Computed values

Substitutional Re on the Mn site (Re_Mn) in YMnCo₄ (No. 216) (on 1 of 4 sublattice sites) was studied in hybrid DFT (HSE06), where its ΔE_sub equals 1.42 eV.

Hg substituting for In in Mg9AgIn2 (P4/mmm) (1 in 8) was studied in DFT-PBEsol, where its ΔE_sub equals -0.27 eV.

Within r2SCAN+rVV10, substitutional vanadium on the Mn site in TiNbMnRu (No. 99) (on 1 of 8 sublattice sites) is found to have a ΔE_sub of 0.38 eV.

Substitutional Pd on the Al site (Pd_Al) in 3R-copper aluminum dioxide (on 1 of 13 sublattice sites) was studied in r2SCAN+D3(BJ)-ATM, where its ΔE_sub equals 7.97 eV.